{"compound": "Si(100)-(2×1), with one F on each dimer atom", "system": "Ta atom (in C8H24N4Ta; bonded to 4 N, and to F of the surface) of reacted Ta(NMe2)5 (split into C8H24FN4Ta (with F from the slab, with no bond to the surface) and C2H6N (on Si)), coverage 0.85 per nm²", "method": "r²SCAN+rVV10", "remark": "other products may be lower", "Ta-N bond length (min) [angstrom]": 1.97, "longest Ta–N bond [angstrom]": 2.04, "adsorbate–surface Ta–F bond length [angstrom]": 1.95, "vertical distance above the highest heavy atom of the adsorbate-free surface [angstrom]": 2.7}
{"compound": "(0001) surface of β-Si3N4 with NH2 and NH coverages of 6.0 and 6.0 nm⁻²", "system": "Ta atom (in a molecule with no bond to the surface; bonded to 4 N) of intact adsorbed Ta(NtBu)(NEt2)3, at a coverage of 0.67/nm²", "method": "r²SCAN+rVV10", "Ta-N bond length (min) [angstrom]": 1.79, "longest Ta–N bond [angstrom]": 2.02, "vertical distance above the highest heavy atom of the adsorbate-free surface [angstrom]": 4.2}